Computed values

C3Si4Ge7 in R3m
functional: PET-MAD-S 1.6 (machine-learned potential)
atomic volume: 17.2 A^3/atom

RbPCl6 in C2/m
functional: PBEsol
atomic volume: 28.3 A^3/atom

ScZrAl in I4mm
functional: OFR2
atomic volume: 20.6 A^3/atom

YSc2Rh3Ni6 in C2/m
functional: HSE12
remark: doubtful: it relaxed to a cell whose proportions differ from the given one's by over 8%
atomic volume: 14.5 A^3/atom